Relaxed structures from a DFT study of Si on C's site at the Si core of the Frank partial of vacancy type in SiC (P63mc)

They can include metastable forms and reference structures, such as a clean host or a free molecule. Learned potentials proposed many of the starting structures, and made any amorphous part.

The defect in the dipole's cell (C359Si361), relaxed in r2SCAN:
720
Lattice="15.9459 -19.0004 0.0069 16.0182 19.0004 0.1043 0 0 12.3107" pbc="T T T"
Si 19.473 -8.435 0.049
C 21.252 -9 0.052
C 14.198 -6.484 0.051
C 19.481 -6.547 0.073
Si 15.984 -5.928 0.069
Si 21.236 -5.868 0.075
C 16.033 -4.058 0.106
C 21.252 -4.001 0.095
C 10.712 -3.704 0.068
Si 17.796 -3.438 0.112
Si 12.551 -3.335 0.105
C 8.989 2.86 0.12
Si 21.24 4 0.148
C 10.688 5.597 0.117
Si 7.117 5.741 0.067
C 16.01 5.925 0.124
C 21.271 5.86 0.106
Si 12.457 6.365 0.12
Si 17.769 6.569 0.116
C 7.125 7.647 0.065
C 12.468 8.241 0.097
C 17.769 8.46 0.091
Si 10.659 8.667 0.087
Si 15.993 9.069 0.091
C 10.662 10.546 0.065
C 17.875 -1.565 0.152
C 12.695 -1.511 0.188
Si 10.983 -0.872 0.237
Si 16.135 -0.936 0.163
Si 21.357 -0.912 0.155
C 16.125 0.928 0.194
Si 14.39 1.547 0.209
Si 19.53 1.552 0.229
C 14.293 3.406 0.164
C 19.487 3.423 0.158
Si 10.734 3.739 0.155
Si 16.031 4.053 0.154
C 11.045 0.916 0.296
C 21.262 0.918 0.318
Si 9.225 1.021 0.399
Si 6.359 0.232 1.224
C 4.499 -0.356 1.345
C 8 -3.313 1.406
C 2.631 -2.903 1.443
Si 4.46 -2.305 1.417
Si 0.82 0.323 1.438
C 25.17 0.507 1.391
C 16.791 -16.748 1.468
C 18.62 -14.197 1.519
C 13.231 -14.024 1.499
Si 15.032 -13.478 1.512
Si 20.407 -13.518 1.548
C 15.041 -11.562 1.542
C 9.727 -11.084 1.517
Si 13.285 -10.813 1.535
C 7.945 -8.378 1.5
Si 11.515 -8.139 1.538
C 6.166 -5.67 1.475
Si 7.971 -5.218 1.461
Si 24.229 -1.102 1.541
C 6.351 2.284 1.479
Si 2.67 2.881 1.469
C 20.401 -11.589 1.575
Si 18.609 -10.994 1.562
C 18.599 -9.095 1.582
C 13.266 -8.923 1.554
C 23.921 -8.76 1.603
Si 16.83 -8.455 1.578
Si 22.117 -8.311 1.597
C 16.845 -6.566 1.605
C 22.116 -6.442 1.612
C 11.522 -6.259 1.556
Si 18.611 -5.937 1.615
Si 13.342 -5.828 1.592
Si 23.863 -5.719 1.601
C 18.647 -4.064 1.644
C 13.401 -3.98 1.639
C 23.839 -3.895 1.598
Si 20.396 -3.406 1.644
Si 9.819 -3.009 1.61
Si 25.498 -2.997 1.584
C 29.133 -3.018 1.596
C 30.948 -0.307 1.561
C 27.34 2.593 1.593
Si 29.187 3.042 1.578
Si 8.039 3.303 1.633
Si 23.867 3.814 1.579
C 8.028 5.213 1.619
C 23.926 5.66 1.588
Si 25.747 6.022 1.601
Si 9.776 6.088 1.648
Si 20.41 6.514 1.643
C 9.795 7.971 1.629
Si 7.98 8.364 1.607
C 15.125 8.413 1.635
C 20.416 8.396 1.621
Si 23.991 8.734 1.607
Si 13.331 8.926 1.632
Si 18.654 9.077 1.625
C 13.323 10.822 1.61
C 18.643 10.975 1.606
Si 11.513 11.271 1.607
Si 22.202 11.421 1.601
Si 16.859 11.626 1.604
C 11.5 13.178 1.595
C 16.844 13.548 1.583
Si 13.234 14.032 1.601
Si 18.64 14.172 1.575
Si 14.982 16.738 1.554
Si 15.185 -3.417 1.651
C 15.28 -1.554 1.7
C 20.489 -1.545 1.686
Si 13.553 -0.916 1.726
Si 18.73 -0.937 1.696
Si 27.06 0.661 1.659
Si 16.953 1.561 1.734
C 11.68 3.317 1.706
C 16.892 3.437 1.697
C 22.08 3.372 1.691
Si 13.41 3.984 1.698
Si 18.636 4.056 1.692
C 13.372 5.834 1.664
C 18.638 5.932 1.659
Si 15.125 6.529 1.659
C 9.953 -1.179 1.805
C 13.57 0.924 1.758
C 18.686 0.927 1.755
Si 11.83 1.503 1.809
Si 22.135 1.53 1.903
C 8.768 -0.069 2.047
C 7.285 -0.558 2.612
Si 7.183 -2.507 2.9
Si 3.577 0.305 2.92
Si 24.405 1.304 2.876
C 14.038 -16.685 3.003
Si 15.874 -16.094 3.011
C 15.912 -14.168 3.046
Si 12.378 -13.283 3.044
Si 8.847 -7.84 3.039
C 8.834 -5.943 3.018
Si 5.314 -4.944 3.006
C 5.348 -3.001 2.966
C 1.739 -0.326 2.961
C 3.59 2.238 3
Si 5.406 2.907 3.027
Si 17.712 -13.554 3.061
C 17.716 -11.635 3.093
C 12.382 -11.372 3.07
Si 15.942 -10.965 3.087
Si 21.263 -10.888 3.122
Si 10.635 -10.557 3.06
C 15.936 -9.07 3.109
C 21.251 -9 3.131
C 10.601 -8.667 3.07
Si 14.179 -8.361 3.101
Si 19.473 -8.435 3.128
Si 24.797 -8.052 3.141
C 14.198 -6.484 3.128
C 24.799 -6.179 3.138
Si 15.984 -5.928 3.147
Si 10.663 -5.566 3.095
Si 26.523 -5.286 3.133
C 10.712 -3.704 3.145
C 26.49 -3.353 3.125
Si 22.989 -3.319 3.137
Si 28.155 -2.353 3.101
C 23.154 -1.422 3.11
C 28.056 -0.252 3.096
Si 29.962 0.362 3.075
C 24.684 3.118 3.103
Si 26.525 3.371 3.13
C 5.383 4.869 3.08
C 26.591 5.279 3.144
Si 7.117 5.741 3.145
Si 23.068 6.342 3.139
C 7.125 7.647 3.144
C 23.073 8.215 3.145
C 10.661 10.547 3.146
C 21.304 10.852 3.143
C 15.979 10.969 3.148
Si 14.18 11.53 3.149
Si 19.538 11.587 3.141
C 14.159 13.46 3.137
C 19.53 13.507 3.118
Si 15.933 14.177 3.121
C 15.909 16.109 3.098
Si 17.734 16.748 3.085
C 19.481 -6.547 3.151
Si 21.235 -5.868 3.154
C 16.033 -4.058 3.184
C 21.252 -4.002 3.174
Si 17.796 -3.438 3.19
Si 12.552 -3.335 3.182
C 17.874 -1.565 3.231
Si 16.134 -0.936 3.241
Si 21.354 -0.913 3.231
C 8.99 2.86 3.198
C 14.293 3.406 3.242
C 19.485 3.424 3.236
Si 10.734 3.739 3.233
Si 21.238 4 3.226
Si 16.03 4.053 3.233
C 10.688 5.597 3.195
C 16.009 5.926 3.203
C 21.27 5.86 3.185
Si 12.457 6.365 3.198
Si 17.768 6.569 3.194
C 12.467 8.242 3.176
C 17.769 8.46 3.169
Si 10.658 8.668 3.167
Si 21.318 8.963 3.155
Si 15.993 9.069 3.169
C 12.695 -1.511 3.266
Si 10.984 -0.872 3.315
C 16.123 0.929 3.275
Si 14.389 1.547 3.288
Si 19.521 1.552 3.306
C 11.046 0.916 3.374
C 21.246 0.915 3.391
Si 9.226 1.021 3.477
Si 6.36 0.231 4.302
C 4.501 -0.357 4.424
C 25.251 0.469 4.429
C 16.782 -16.753 4.545
Si 7.972 -5.218 4.538
C 8.001 -3.313 4.483
C 2.632 -2.903 4.521
Si 4.461 -2.305 4.495
Si 0.793 0.323 4.502
Si 2.664 2.878 4.545
C 18.616 -14.2 4.597
C 13.228 -14.029 4.577
Si 15.029 -13.484 4.589
Si 20.405 -13.52 4.625
C 15.04 -11.565 4.62
C 9.726 -11.081 4.596
Si 18.607 -10.996 4.64
Si 13.285 -10.815 4.614
C 13.266 -8.924 4.632
C 7.945 -8.376 4.578
Si 11.515 -8.139 4.615
C 11.522 -6.258 4.634
C 6.167 -5.669 4.552
C 29.111 -2.942 4.644
Si 24.228 -1.102 4.617
C 30.895 -0.307 4.614
Si 27.185 0.536 4.584
C 6.351 2.284 4.557
C 27.356 2.536 4.644
Si 14.973 16.751 4.63
C 20.399 -11.59 4.652
C 18.598 -9.096 4.659
C 23.923 -8.755 4.679
Si 16.83 -8.455 4.655
Si 22.118 -8.31 4.674
C 16.845 -6.566 4.683
C 22.118 -6.441 4.689
Si 18.611 -5.937 4.693
Si 13.342 -5.828 4.67
Si 23.866 -5.716 4.678
C 18.647 -4.064 4.722
C 13.401 -3.98 4.717
C 23.844 -3.895 4.675
Si 15.185 -3.417 4.729
Si 20.396 -3.406 4.722
Si 9.82 -3.009 4.688
Si 25.497 -2.981 4.667
Si 29.181 3.033 4.652
Si 8.039 3.303 4.711
Si 23.864 3.82 4.657
C 8.028 5.212 4.697
C 23.924 5.665 4.668
C 13.371 5.834 4.742
C 18.637 5.932 4.737
Si 25.745 6.026 4.682
Si 9.776 6.089 4.726
Si 15.124 6.53 4.737
Si 20.409 6.516 4.721
C 9.795 7.971 4.707
Si 7.98 8.367 4.684
C 15.123 8.415 4.713
C 20.415 8.397 4.699
Si 23.99 8.736 4.685
Si 13.328 8.929 4.71
Si 18.653 9.078 4.703
C 13.319 10.826 4.688
C 18.643 10.975 4.684
Si 11.511 11.286 4.68
Si 22.202 11.422 4.679
Si 16.86 11.627 4.682
C 11.497 13.203 4.667
C 16.846 13.55 4.662
Si 13.22 14.074 4.659
Si 18.642 14.172 4.653
C 15.28 -1.554 4.778
C 20.49 -1.545 4.765
Si 13.553 -0.916 4.804
Si 18.731 -0.937 4.775
C 13.57 0.924 4.837
C 18.687 0.927 4.836
Si 16.953 1.561 4.814
C 11.68 3.316 4.784
C 16.892 3.437 4.775
C 22.082 3.369 4.767
Si 13.41 3.984 4.776
Si 18.635 4.057 4.77
C 9.954 -1.179 4.883
Si 11.83 1.503 4.888
Si 22.155 1.522 4.952
C 8.768 -0.07 5.124
C 7.287 -0.558 5.689
Si 24.473 1.284 5.907
C 5.349 -3.002 6.043
Si 7.184 -2.507 5.977
C 1.722 -0.326 6.029
Si 3.57 0.305 5.993
C 14.036 -16.689 6.08
Si 15.871 -16.097 6.089
C 15.91 -14.171 6.124
Si 17.711 -13.556 6.139
Si 12.376 -13.288 6.12
C 12.38 -11.374 6.147
Si 10.635 -10.554 6.137
C 10.601 -8.665 6.148
Si 8.847 -7.84 6.117
C 8.834 -5.942 6.095
Si 5.315 -4.945 6.084
C 28.056 -0.269 6.114
Si 29.96 0.355 6.148
C 3.586 2.237 6.076
Si 5.405 2.906 6.104
C 17.715 -11.636 6.171
Si 15.941 -10.966 6.164
Si 21.263 -10.888 6.199
C 15.936 -9.071 6.186
C 21.252 -9 6.207
Si 14.179 -8.361 6.178
Si 19.473 -8.436 6.204
Si 24.798 -8.049 6.218
C 14.198 -6.484 6.206
C 19.482 -6.548 6.228
C 24.801 -6.177 6.215
Si 15.983 -5.928 6.225
Si 21.237 -5.868 6.231
Si 10.663 -5.566 6.172
Si 26.522 -5.277 6.212
C 10.712 -3.704 6.223
Si 22.992 -3.32 6.213
C 26.493 -3.345 6.205
Si 28.158 -2.339 6.177
C 23.156 -1.424 6.187
C 24.686 3.106 6.169
Si 26.533 3.341 6.187
C 5.382 4.869 6.157
C 26.593 5.264 6.212
Si 7.116 5.741 6.222
Si 23.065 6.347 6.215
C 7.125 7.648 6.22
C 23.072 8.219 6.222
C 17.767 8.462 6.247
Si 10.658 8.671 6.243
Si 21.318 8.964 6.233
Si 15.99 9.072 6.247
C 10.662 10.553 6.221
C 21.304 10.853 6.22
C 15.975 10.975 6.224
Si 14.175 11.541 6.22
Si 19.539 11.588 6.218
C 14.15 13.484 6.2
C 19.532 13.507 6.196
Si 15.931 14.182 6.195
C 15.905 16.113 6.172
Si 17.73 16.749 6.16
C 16.033 -4.058 6.262
C 21.254 -4.002 6.251
Si 17.796 -3.437 6.268
Si 12.552 -3.335 6.26
C 17.875 -1.565 6.309
C 12.695 -1.511 6.344
Si 16.135 -0.936 6.32
Si 21.36 -0.913 6.307
C 8.99 2.86 6.276
C 14.293 3.406 6.32
C 19.486 3.424 6.312
Si 10.734 3.739 6.311
Si 21.238 4 6.3
Si 16.03 4.053 6.311
C 10.688 5.597 6.272
C 16.009 5.926 6.28
C 21.269 5.861 6.26
Si 12.456 6.365 6.276
Si 17.768 6.57 6.272
C 12.466 8.242 6.253
Si 10.984 -0.872 6.393
C 16.125 0.928 6.354
Si 14.39 1.547 6.367
Si 19.536 1.553 6.379
C 11.046 0.916 6.452
C 21.274 0.919 6.458
Si 9.226 1.021 6.555
Si 6.361 0.231 7.376
C 4.501 -0.357 7.495
C 25.251 0.469 7.489
C 16.782 -16.753 7.622
C 6.167 -5.669 7.63
Si 7.972 -5.218 7.617
C 8.001 -3.313 7.561
C 2.632 -2.904 7.595
Si 4.461 -2.305 7.57
Si 0.794 0.322 7.576
Si 27.187 0.536 7.602
C 6.351 2.284 7.634
Si 2.664 2.877 7.623
C 18.616 -14.2 7.674
C 13.228 -14.029 7.654
Si 15.029 -13.484 7.667
Si 20.405 -13.52 7.703
C 15.04 -11.565 7.697
C 20.399 -11.59 7.729
C 9.726 -11.079 7.67
Si 18.607 -10.996 7.717
Si 13.285 -10.814 7.69
C 18.598 -9.097 7.736
C 13.266 -8.923 7.709
Si 16.83 -8.455 7.732
C 7.945 -8.376 7.655
Si 11.515 -8.139 7.693
C 11.522 -6.258 7.712
Si 13.342 -5.828 7.747
Si 25.498 -2.983 7.748
C 29.112 -2.942 7.72
Si 24.23 -1.105 7.692
C 30.894 -0.308 7.688
C 27.356 2.537 7.71
Si 29.181 3.034 7.727
Si 23.862 3.824 7.723
C 23.924 5.668 7.738
Si 25.745 6.028 7.75
C 11.497 13.203 7.743
C 16.846 13.549 7.735
Si 13.22 14.073 7.734
Si 18.642 14.172 7.729
Si 14.973 16.751 7.708
C 23.924 -8.755 7.755
Si 22.118 -8.31 7.751
C 16.845 -6.566 7.76
C 22.118 -6.441 7.766
Si 18.611 -5.937 7.77
Si 23.867 -5.718 7.755
C 18.648 -4.064 7.799
C 13.4 -3.981 7.795
C 23.846 -3.897 7.751
Si 15.185 -3.417 7.807
Si 20.398 -3.405 7.798
Si 9.819 -3.009 7.765
C 20.494 -1.542 7.841
Si 8.039 3.303 7.787
C 22.08 3.376 7.841
Si 18.638 4.056 7.847
C 8.028 5.212 7.774
C 13.371 5.834 7.819
C 18.638 5.932 7.814
Si 9.776 6.088 7.802
Si 15.124 6.53 7.815
Si 20.41 6.514 7.798
C 9.794 7.971 7.783
Si 7.98 8.367 7.761
C 15.123 8.415 7.79
C 20.415 8.396 7.776
Si 23.99 8.737 7.762
Si 13.327 8.929 7.786
Si 18.654 9.077 7.78
C 13.318 10.826 7.76
C 18.643 10.975 7.761
Si 11.511 11.286 7.756
Si 22.202 11.422 7.756
Si 16.86 11.627 7.758
C 15.28 -1.554 7.856
Si 13.553 -0.917 7.882
Si 18.734 -0.937 7.852
C 13.569 0.924 7.915
C 18.7 0.928 7.911
Si 16.96 1.56 7.891
C 11.68 3.317 7.862
C 16.894 3.436 7.853
Si 13.41 3.984 7.854
C 9.953 -1.179 7.96
Si 11.83 1.503 7.965
Si 22.155 1.53 8.029
C 8.767 -0.069 8.202
C 7.285 -0.558 8.767
Si 24.43 1.31 8.935
C 5.348 -3.001 9.121
Si 7.183 -2.507 9.055
C 1.742 -0.326 9.096
C 28.052 -0.248 9.13
Si 3.578 0.305 9.065
C 14.039 -16.685 9.157
Si 15.875 -16.095 9.168
C 15.912 -14.168 9.201
Si 17.712 -13.554 9.217
Si 12.378 -13.282 9.196
C 17.716 -11.635 9.249
C 12.382 -11.371 9.225
Si 15.942 -10.965 9.242
Si 10.635 -10.556 9.214
C 10.601 -8.667 9.225
Si 8.847 -7.84 9.195
C 8.834 -5.943 9.173
Si 5.314 -4.944 9.161
Si 29.962 0.363 9.221
C 3.591 2.238 9.152
Si 5.406 2.907 9.181
C 24.684 3.12 9.232
Si 26.526 3.377 9.242
C 5.383 4.869 9.234
C 15.909 16.108 9.245
Si 17.735 16.748 9.234
Si 21.263 -10.888 9.276
C 15.936 -9.07 9.264
C 21.251 -9 9.284
Si 14.179 -8.361 9.256
Si 19.473 -8.435 9.281
Si 24.797 -8.052 9.296
C 14.198 -6.484 9.283
C 19.481 -6.548 9.305
C 24.799 -6.18 9.294
Si 15.984 -5.928 9.302
Si 21.235 -5.869 9.308
Si 10.663 -5.567 9.25
Si 26.523 -5.286 9.291
C 16.033 -4.058 9.339
C 21.252 -4.003 9.328
C 10.712 -3.704 9.301
Si 17.796 -3.437 9.345
C 26.491 -3.353 9.286
Si 12.551 -3.335 9.338
Si 22.99 -3.324 9.288
Si 28.155 -2.355 9.254
C 23.155 -1.434 9.261
C 26.591 5.283 9.279
C 10.688 5.597 9.35
Si 7.117 5.741 9.299
C 21.271 5.86 9.339
Si 23.068 6.343 9.292
Si 17.769 6.569 9.349
C 7.125 7.647 9.297
C 12.467 8.242 9.33
C 23.074 8.216 9.3
C 17.769 8.46 9.324
Si 10.658 8.668 9.319
Si 21.319 8.963 9.311
Si 15.993 9.069 9.324
C 10.661 10.547 9.295
C 21.304 10.852 9.298
C 15.979 10.969 9.301
Si 14.18 11.529 9.291
Si 19.538 11.587 9.296
C 14.16 13.459 9.262
C 19.53 13.507 9.273
Si 15.934 14.176 9.268
C 17.876 -1.565 9.385
C 12.694 -1.511 9.422
Si 16.135 -0.936 9.396
Si 21.364 -0.913 9.386
C 16.127 0.928 9.429
Si 14.391 1.547 9.443
C 8.99 2.86 9.353
C 14.294 3.406 9.397
C 19.489 3.423 9.391
Si 10.734 3.739 9.388
Si 21.241 4 9.38
Si 16.031 4.053 9.388
C 16.01 5.925 9.357
Si 12.457 6.365 9.353
Si 10.983 -0.872 9.47
C 11.045 0.916 9.529
C 21.287 0.92 9.545
Si 19.544 1.552 9.461
Si 9.225 1.021 9.632
Si 6.359 0.231 10.456
C 25.147 0.512 10.516
Si 27.042 0.657 10.515
C 8 -3.313 10.639
Si 4.46 -2.305 10.649
C 4.499 -0.356 10.575
Si 0.823 0.322 10.638
C 16.792 -16.748 10.698
C 13.23 -14.025 10.731
Si 15.031 -13.479 10.745
C 9.727 -11.083 10.75
C 7.945 -8.377 10.733
C 6.166 -5.67 10.708
Si 7.971 -5.219 10.694
C 2.631 -2.903 10.674
C 30.956 -0.307 10.738
C 6.351 2.284 10.712
Si 2.67 2.881 10.699
C 18.62 -14.197 10.752
Si 20.407 -13.518 10.78
C 15.041 -11.562 10.775
C 20.401 -11.589 10.807
Si 18.609 -10.994 10.794
Si 13.285 -10.813 10.768
C 18.599 -9.095 10.814
C 13.266 -8.923 10.787
C 23.922 -8.76 10.832
Si 16.831 -8.454 10.81
Si 22.117 -8.311 10.828
Si 11.515 -8.139 10.771
C 16.845 -6.566 10.837
C 22.117 -6.442 10.843
C 11.522 -6.259 10.789
Si 18.611 -5.937 10.847
Si 13.342 -5.828 10.825
Si 23.864 -5.719 10.834
C 23.842 -3.895 10.83
Si 9.819 -3.009 10.843
Si 25.501 -2.993 10.833
C 29.133 -3.018 10.772
Si 24.224 -1.104 10.764
C 27.34 2.59 10.759
Si 29.184 3.04 10.8
Si 23.869 3.816 10.804
C 23.926 5.662 10.818
Si 25.747 6.023 10.831
Si 7.98 8.364 10.837
Si 23.991 8.735 10.84
C 13.324 10.821 10.838
C 18.643 10.975 10.839
Si 11.513 11.271 10.83
Si 22.202 11.421 10.834
Si 16.859 11.625 10.836
C 11.501 13.178 10.816
C 16.844 13.548 10.813
Si 13.235 14.031 10.793
Si 18.64 14.172 10.807
Si 14.983 16.738 10.784
C 18.648 -4.064 10.877
C 13.401 -3.981 10.872
Si 15.185 -3.417 10.884
Si 20.398 -3.405 10.876
C 15.28 -1.554 10.933
C 20.493 -1.543 10.918
Si 18.733 -0.937 10.929
Si 8.039 3.303 10.865
C 11.68 3.317 10.939
C 16.894 3.436 10.93
C 22.085 3.37 10.924
Si 13.41 3.984 10.931
Si 18.638 4.056 10.925
C 8.028 5.213 10.851
C 13.372 5.834 10.897
C 18.639 5.931 10.892
Si 9.776 6.088 10.88
Si 15.125 6.529 10.892
Si 20.411 6.515 10.876
C 9.795 7.971 10.861
C 15.125 8.413 10.868
C 20.416 8.396 10.854
Si 13.331 8.926 10.864
Si 18.654 9.077 10.858
C 9.953 -1.179 11.038
Si 13.553 -0.917 10.959
C 13.57 0.924 10.991
C 18.697 0.928 10.987
Si 11.83 1.503 11.042
Si 16.959 1.56 10.966
Si 22.154 1.527 11.139
C 8.767 -0.069 11.28
C 7.285 -0.558 11.845
Si 7.182 -2.507 12.133
Si 3.575 0.306 12.148
Si 24.44 1.299 12.068
C 14.073 -16.644 12.235
Si 15.894 -16.069 12.244
Si 5.314 -4.944 12.239
C 5.348 -3.001 12.199
C 1.732 -0.325 12.184
C 3.59 2.239 12.231
C 15.924 -14.152 12.279
Si 17.719 -13.545 12.295
Si 12.379 -13.284 12.275
C 17.72 -11.63 12.326
C 12.382 -11.372 12.303
Si 15.943 -10.964 12.32
Si 10.635 -10.557 12.292
C 15.936 -9.07 12.342
C 10.601 -8.668 12.303
Si 14.179 -8.361 12.334
Si 8.847 -7.841 12.272
C 8.834 -5.943 12.251
Si 10.663 -5.567 12.328
Si 28.157 -2.618 12.341
C 23.155 -1.418 12.342
Si 27.99 -0.35 12.255
Si 30.143 0.415 12.3
Si 5.407 2.907 12.259
C 24.688 3.114 12.323
Si 26.526 3.355 12.34
C 5.383 4.87 12.313
Si 15.931 14.175 12.35
C 15.91 16.107 12.328
Si 17.734 16.749 12.315
Si 21.264 -10.888 12.355
Si 24.792 -8.065 12.374
C 24.787 -6.201 12.372
Si 26.506 -5.346 12.368
C 26.461 -3.465 12.362
Si 22.989 -3.317 12.368
C 26.595 5.27 12.367
Si 23.069 6.341 12.371
C 23.074 8.214 12.378
Si 21.319 8.962 12.388
C 21.304 10.852 12.376
C 15.978 10.97 12.38
Si 14.179 11.529 12.375
Si 19.538 11.587 12.374
C 14.153 13.466 12.355
C 19.53 13.507 12.351
